DFT results

r²SCAN-D4//PBE0-D3(BJ) run on gaseous [WF5]2 (remark: a ground state's spin is unsure) finished: broken-symmetry singlet–triplet energy difference, E(BS singlet) − E(triplet) = 0.9 kJ/mol